{"formula": "rearranged form of fluorinated β-Ga2O3(010), with terminal F and bridging F", "case": "recoil ejection of O from the surface, kick along the outward normal to the O atom, which has 4 O-Ga bonds to the surface and lies 3.01 Å below the highest atom, 1.37 nm² cell at 0 K, one trajectory after a recoil of 11.9 eV", "xc": "r²SCAN molecular dynamics", "E_⊥(O) at t = 4.58 fs [eV]": 10.41, "E_⊥(O) at t = 9.69 fs [eV]": 6.99, "E_⊥(O) at t = 15.37 fs [eV]": 4.44, "E_⊥(O) at t = 23.47 fs [eV]": 2.39, "E_⊥(O) at t = 34 fs [eV]": 1.45, "E_⊥(O) at t = 47.88 fs [eV]": 1.16}